Computed values

[RPBE ΔSCF on r2SCAN+rVV10 geometries] bare RuAl(110), surface Ru atom (bonded to 6 Al and 4 Ru, and to N of the adsorbate; 0.2 Å above the adsorbate-free surface's top heavy atom) beside intact adsorbed HNEt2, coverage 1.00 per nm² (remark: its lab check passed, but had no case like this): binding energy offset of the ruthenium 3d5/2 photoemission peak from the substrate's own peak = 0.15 eV